Calculated properties

Zr4AgSi4 (space group C2/m) by DFT-r2SCAN (remark: metallic, and in good metals electrons carry most of the heat) → bulk-to-shear modulus ratio 1.55, longitudinal speed of sound 6.63 km/s, shear sound velocity 3.90 km/s, mean sound velocity vm 4.33 km/s, Debye temperature θD 495 K, κph,min 1.2 W/(m·K)
Fe1 Ge2 Rh4 (space group R-3m) by DFT-r2SCAN → 3d-projected electron count per Fe site in the occupied bands 6.4, occupied Fe 3d band center relative to the Fermi level -3.97 eV, 4d-projected electron count per Rh site in the occupied bands 8.4, occupied Rh 4d band center relative to the Fermi level -2.78 eV, 4s-projected electron count per Ge site in the occupied bands 1.4, occupied Ge 4s band center relative to the Fermi level -9.71 eV
Cu2 K1 Se4 Ta1 (space group Ama2) by r2SCAN+rVV10 → bulk-to-shear modulus ratio 2.21, longitudinal speed of sound 2.83 km/s, shear sound velocity 1.50 km/s, mean sound velocity vm 1.68 km/s, Debye temperature θD 170 K, κph,min 0.38 W/(m·K)
Ag12 Al7 Sc2 (space group P-3) by DFT-r2SCAN → mean atoms-in-molecules (AIM) charge on Sc 1.44 e, mean atoms-in-molecules (AIM) charge on Ag -0.68 e, mean atoms-in-molecules (AIM) charge on Al 0.75 e
Al1 Mo1 Ti2 (space group Fm-3m) by DFT-r2SCAN → bulk modulus B 158 GPa
Ba1 Bi1 Ce1 O6 Sr1 (space group P-1) by DFT-r2SCAN → mean atomic volume 16.4 A^3/atom
Gd1 Ge2 Pt1 (space group Immm) by DFT-r2SCAN → 5d-projected electron count per Gd site in the occupied bands 2.2, occupied Gd 5d band center relative to the Fermi level -3.08 eV, 4f-projected electron count per Gd site in the occupied bands 7.1, occupied Gd 4f band center relative to the Fermi level -5.63 eV, 5d-projected electron count per Pt site in the occupied bands 8.9, occupied Pt 5d band center relative to the Fermi level -4.33 eV
Au2 Nb3 (space group I4/mmm) by DFT-r2SCAN → interband part of Im ε(ω) at a photon energy of 0.5 eV 43, interband part of Im ε(ω) at a photon energy of 0.75 eV 44, interband part of Im ε(ω) at a photon energy of 1 eV 36, interband part of Im ε(ω) at a photon energy of 1.25 eV 32, interband part of Im ε(ω) at a photon energy of 1.5 eV 31, interband part of Im ε(ω) at a photon energy of 2 eV 26
C14H18F6N2O2 (space group P-1) by DFT-HSE06 → calculated electronic band gap 5.63 eV
Ca1 O4 S1 (space group I4_1/a) by DFT-r2SCAN → mean atoms-in-molecules (AIM) charge on Ca 1.70 e, mean atoms-in-molecules (AIM) charge on S 4.10 e, mean atoms-in-molecules (AIM) charge on O -1.45 e
Al1 Ca1 Ge2 Pd1 (space group I-4m2) by DFT-r2SCAN → mean imaginary dielectric constant ε₂ due to interband transitions at wavelengths of 800 to 2500 nm 13
Au11 Ca1 Cu1 (space group C2/m) by DFT-r2SCAN → interband part of Im ε(ω) at a photon energy of 0.5 eV 93, interband part of Im ε(ω) at a photon energy of 0.75 eV 53, interband part of Im ε(ω) at a photon energy of 1 eV 37, interband part of Im ε(ω) at a photon energy of 1.25 eV 26, interband part of Im ε(ω) at a photon energy of 1.5 eV 17, interband part of Im ε(ω) at a photon energy of 2 eV 8.9